Calculated properties

amorphous SiO2 with a surface OH density of 4.1 nm⁻², etch step (*O)2SiF2 + H(g) → (*O)SiF2• + *OH (H• breaking the Si-O back bond, from the O side; once the site has reacted with 1 HF), site with one Si having initial d(Si–F) = 1.57, 1.58 Å and d(Si–O) = 1.60, 1.61 Å, breaking the 1.61 Å bond, cell area 1.45 nm² by r2SCAN+rVV10 (remark: one patch of a glass that a learned potential made; one site of one small amorphous model; the surface is metastable, as it has a lower form) => zero-point energy term ΔZPE in the reaction barrier from the adsorbed state 0.03 eV, ΔZPE for reactant adsorption 0.05 eV
Si(111), with one OH on each top Si atom, etch step (*Si)3Si(OH) + HCl(g) → (*Si)2SiCl(OH) + *SiH (HCl breaking the Si-Si back bond), 1.15 nm² cell by r2SCAN+rVV10 (remark: the saddle covers only a later part of the step) => zero-point energy term ΔZPE in the reaction barrier from the adsorbed state -0.09 eV, ΔZPE (separated reactants → TS) -0.06 eV
(001)-(2×1) surface of Ge, clean away from the reaction site, reaction SiCl2* → SiCl* + Cl* (decomposition of an adsorbed fragment; the group's Cl moves to a surface Ge atom that is two bonds from its site) bridging the two atoms of one dimer (Ge and Ge), cell cross-section 2.56 nm² parallel to the surface by r2SCAN+rVV10 => zero-point energy difference between transition state and initial state -0.02 eV, zero-point correction to ΔE_rxn -0.01 eV
hydroxylated monoclinic HfO2(-111), with 2.3 terminal OH and 2.3 bridging OH per nm², reaction O-H* + SiH(NMe2)3 → O-SiH(NMe2)2* + HNMe2 (first ligand exchange), 1.31 nm² cell by r2SCAN+rVV10 => vibrational zero-point contribution to the energy barrier from the adsorbed state -0.02 eV, ΔZPE (separated reactants → transition state) 0.02 eV, zero-point correction to the adsorption energy of the unreacted molecule 0.04 eV
hydroxylated rutile SnO2(110), with 4.7 terminal OH and 4.7 bridging OH per nm², reaction O-H* + Sn(NEtMe)4 → O-Sn(NEtMe)3* + HNEtMe (first ligand exchange), 1.29 nm² cell by r2SCAN+rVV10 (remark: crowded by its periodic images; other bonds change too; sensitive to the slab's thickness) => ZPE shift of the forward reaction barrier, from the adsorbed state -0.05 eV, ZPE(TS) − ZPE(separated reactants) -0.03 eV
otherwise clean adatom-terminated Si(111)(2×2), reaction F* + H* → HF(g) (recombinative desorption) at an adatom and the nearest rest atom (Si-F and Ge-H), cell cross-section 1.54 nm² parallel to the surface by r2SCAN+rVV10 => zero-point energy difference between transition state and initial state -0.11 eV, change in zero-point energy on reaction to the separated products -0.04 eV
otherwise adsorbate-free InN(10-10) surface, reaction In(CH3)2* + H* → InCH3* + CH4(g) (elimination from an adsorbed fragment; the group's CH3 leaves with the other site's H) at two bonded surface atoms (In-H and N-In(CH3)2), cell cross-section 1.61 nm² parallel to the surface by r2SCAN+rVV10 (remark: the surface rearranged as it relaxed) => ZPE correction to the activation barrier, measured from the start of the path -0.06 eV
β-Si3N4(0001) surface with 6.0 NH2/nm² and 6.0 NH/nm², reaction N-SiH2(NHtBu)* + H → N-SiH(NHtBu)* + H2 (hydrogen abstraction by a radical; following N-H* + SiH2(NHtBu)2 → N-SiH2(NHtBu)* + tBuNH2; the grafted Si is bonded to one NH of the surface), calculated in a cell of 1.50 square nanometers by r2SCAN+rVV10 => vibrational zero-point contribution to the energy barrier from the adsorbed state -0.02 eV, ΔZPE (separated reactants → transition state) 0.02 eV, ΔZPE (separated reactants → separated products) 0.01 eV
clean surface of amorphous Al2O3, ligand transfer O* + COCl2 → O-COCl* + Cl*, which hands Cl to a top Al atom (originally bonded to 3 O), simulation cell with a 1.11 nm² cross-section parallel to the surface by r2SCAN+rVV10 (remark: one patch of a glass that a learned potential made; the saddle covers only a later part of the step) => difference in zero-point energy between the transition state and the adsorbed state (TS minus adsorbed) -0.01 eV, ΔZPE of the transition state relative to the separated reactants 0.05 eV
uncovered GaSb (110) crystal face, etch step *SbH2 + *SbH → *Sb + SbH3(g) (SbH3 forming from SbH2 and a neighbouring SbH; once the site has reacted with 3 HBr), computational cell spanning 1.58 nm² in the surface plane by r2SCAN+rVV10 (remark: the initial surface may have a lower form; the path doesn't form the gaseous product) => zero-point energy change from initial to transition state -0.06 eV